Computed values

When the (01-12) surface of Mo6Co7 [R-3m] (ending in Mo2Co2 over Co) is calculated with DFT (r2SCAN), the out-of-plane displacement of outer molybdenum atoms (positive away from the slab centre) is -0.29 angstrom and the out-of-plane displacement of outer cobalt atoms (positive away from the slab centre) is 0.04 angstrom.
We ran PBE0 on the Mg-Ti pair (Mg$_{Hf}$–Ti$_{Hf}$) in ZrHfO$_{4}$ [Pc, no. 7] (an ordered alloy) and found that its trap level E$_{t}$ − E$_{v}$ (0/-2) is 1.52 eV, its trap level E$_{t}$ − E$_{v}$ (-2/-3) is 4.50 eV and its trap level E$_{t}$ − E$_{v}$ (-3/-4) is 5.78 eV.
We ran DFT (r2SCAN) on the In$_{4}$Pd$_{2}$Sc(1 0 0) surface [P4/mmm, no. 123] (terminated by half a plane of PdIn$_{2}$, with ScPdIn$_{2}$ beneath) and found that its out-of-plane displacement of outer palladium atoms (positive away from the slab centre) is -0.55 angstrom and its out-of-plane displacement of outer indium atoms (positive away from the slab centre) is 0.00 angstrom.
We ran DFT (r2SCAN) on the Tl$_{5}$Ce$_{3}$(1 1 1) surface [Cmcm, no. 63] (Tl-terminated, with Tl and Ce beneath) and found that its out-of-plane displacement of outer thallium atoms (positive away from the slab centre) is -0.07 angstrom.
We ran r2SCAN+U on the PtCoAgO$_{4}$(1 0 1) surface [Imma, no. 74] (terminated by half a plane of Co, with Ag beneath, from the bulk band edges) and found that its electron affinity (EA) is 3.31 eV.
We ran r2SCAN with HSE06 band edges on a vacancy on the Li sublattice (V$_{Li}$) in LiSeF$_{5}$ [Cc, no. 9] (remark: further charges may be stable) and found that its trap level E$_{t}$ − E$_{v}$ (0/-1) is 2.66 eV and its trap depth E$_{c}$ − E$_{t}$ (0/-1) is 4.50 eV.
We ran DFT (r2SCAN) on the PbPdYb(11$\bar{2}$1) surface [P$\bar{6}$2m, no. 189] (terminated by 2 Pd, with 2 Yb beneath) and found that its E$_{vac}$ − E$_{F}$ is 3.55 eV.
When Ti interstitial migration in zinc-blende ZnSe (q = +2, unpaired electrons: 2) is calculated with DFT (r2SCAN) (remark: The search reached its limit of time before it had tried every likely hop, so a lower path is likelier than usual), the migration barrier in all three dimensions is 1.35 eV.